Compound & Space group & Case & Method & Remark & Result \\
\hline
single-atom F adsorbate on the mixed Ni+Si termination of NiSi(111) & - & - & rev-vdW-DF2 & this method missed its lab check on binding energies & harmonic free energy of adsorption at 10 Pa (200 °C) -4.63 eV; harmonic free energy of adsorption at 10 Pa (300 °C) -4.42 eV; harmonic free energy of adsorption at 10 Pa (400 °C) -4.21 eV \\
bare Ir(111) & - & surface Ir atom (bonded to 9 Ir, and to C and Cr of the adsorbate; 0.2 Å above the adsorbate-free surface's top heavy atom) beside reacted Cr(CO)6 (split into C4CrO4 (on Ir) and 2 × CO (on Ir)), coverage 0.98 per nm² & r²SCAN+rVV10 & other products may be lower & shortest bond length Ir-Ir 2.70 Å; longest bond length Ir-Ir 2.82 Å; bond length Ir-C (to the adsorbate) 2.06 Å; bond length Ir-Cr (to the adsorbate) 2.57 Å \\
inward diffusion of C at the Rh(100) surface & - & 1.7 C atoms/nm², from its most stable site on the surface to that up to 2.15 Å deep & r²SCAN+rVV10 + harmonic transition-state theory on rescaled rev-vdW-DF2 geometries and vibrations & - & log10 of the rate constant in s⁻¹ (200 °C) -8.3; log10 of the rate constant in s⁻¹ (300 °C) -4.6; log10 of the rate constant in s⁻¹ (400 °C) -2.0 \\
the aqueous cleavage of the Si-O bond of SiF3-OGe(OH)3 (a cluster model of SiGe's oxide) by acid hydrolysis with H3O⁺ & - & 3 further explicit waters, etchant at 1 mol/L, associative path & PBE0-D3(BJ)/SMD//B3LYP-D4 & this method missed its lab check; the change with temperature is unreliable; probably too high, as the hydronium must stay beside the bond & log10 of the Eyring rate per bond in s⁻¹ (80 °C, 1 mol/L of etchant) 2.0; log10 of the Eyring rate per bond in s⁻¹ (160 °C, 1 mol/L of etchant) 1.9 \\
amorphous In-Ga-Zn-O (In:Ga:Zn = 1:3:6) & - & Zn atom (bonded to 4 O; 2.29 Å from the defect) at an O vacancy holding one H (charge -1; as H on metal; the missing O was bonded to 1 Ga and 3 Zn; nearest metals Zn at 1.4 Å, Zn at 1.4 Å, Zn at 1.6 Å, Zn at 3.4 Å and Zn at 3.4 Å) & r2SCAN & such values missed their lab check; a learned potential made the glass; metals trap two of the electrons, and in HSE06 such forms are almost never as stable as charge +1 & quadrupole coupling C_Q of ⁶⁷Zn 18.5 MHz; field-gradient asymmetry η 0.53 \\
monoclinic hafnia & P2$_{1}$/c, #14 & $\mathrm{Pb_{Hf}}$ center, spin state with total moment 1 μB for defect charge +1 and 0 μB for defect charge 0 & HSE06 & - & mass-weighted displacement ΔQ between the charge states (+1/0) 3.14 amu^½ Å; largest displacement of an atom between the charge states (+1/0) 0.14 Å \\
monoclinic zirconium dioxide & - & $\mathrm{Te_{O}}$ center, 3-coordinate O site, mean O–Zr bond length 2.09 Å, spin-only moments 0 μB (charge +8) and 1 μB (charge +7) & HSE06 & it has rearranged away from the named sites; one charge is never the lowest (negative U); an unsure charge correction; one vibration describes it poorly; such values missed their lab check & Huang Rhys factor (charge +8, from the geometry of charge +7) 59; effective phonon energy (charge +8, along the +8/+7 configuration coordinate) 33 meV; Huang Rhys factor (charge +7, from the geometry of charge +8) 69; effective phonon energy (charge +7, along the +8/+7 configuration coordinate) 29 meV; emission width at 0 K (electron capture at charge +8) 0.41 eV \\
hydrogenated amorphous silicon carbon nitride (SiCN:H) with 21 at.% H (model composition Si$_{46}$N$_{32}$C$_{26}$H$_{28}$) & - & reaction Si-C + NH3 → Si-NH2 + H-C of one molecule with one Si-C bond, site selected as typical, Si–C distance 1.9 Å, first shell of 2 N and 2 C for the attacked Si, 2 H and 2 Si for the leaving C, Si–C–neighbor angles 107°, 110°, 112° & PBE0-D3(BJ) on r²SCAN+rVV10 geometries & barely checked against measurements; the glass is a bond-switching model; other bonds change too; this glass's gap and easiest reactions may be those of defects; probably about 0.2 eV too low, to judge by coupled cluster on molecules; the highest of 2 saddles; includes the molecule's move from another atom, where it may react more easily; a higher saddle may lie on the way & activation barrier (from the molecule's lowest state beside the bond) 0.72 eV \\